compound & space group & system & theory & remark & result \\
\hline
CuInTeS & I2$_1$2$_1$2$_1$ & at a temperature of 300 K & r2SCAN+rVV10 & - & cubic anharmonic force as a percentage of the harmonic force at classical thermal displacements 22; percentage share of four-phonon interactions in the scattering of heat-conducting phonons 20; percentage contribution of tunneling to thermal conductivity 1 \\
CaBi$_2$O$_6$ & P4$_2$/mnm & - & r2SCAN meta-GGA & - & Bi–O nearest-neighbor distance 2.12 Å; Ca–O nearest-neighbor distance 2.25 Å \\
NiPt(CN)$_6$ & Fm$\bar{3}$m & - & r2SCAN meta-GGA & without LO-TO splitting & highest-frequency Γ mode without LO–TO splitting 2328 cm^-1 \\
BaMnF5 & P212121 & at 300 K & r2SCAN+U & - & κ$_{lat}$ 1.0 W m⁻¹ K⁻¹; phonon thermal conductivity of the isotopically pure crystal 1.0 W m⁻¹ K⁻¹; κ$_{ph}$ with boundary scattering for 100 nm grains 0.93 W m⁻¹ K⁻¹; phonon thermal diffusivity 0.40 mm²/s; C$_V$ per unit volume 2.51 MJ/(m³ K); heat-capacity-weighted phonon–phonon linewidth in per cent of frequency 4.9 \\